{"formula": "(Al, N)-codoped rock-salt MgO (2 Al replacing Mg, 2 N replacing O, 16 formula units)", "case": "lowest arrangement found, stress-free, space group Fmmm", "xc": "r²SCAN+rVV10", "remark": "not checked against measurements", "normalised weight w_N at the conduction band edge": 0.07}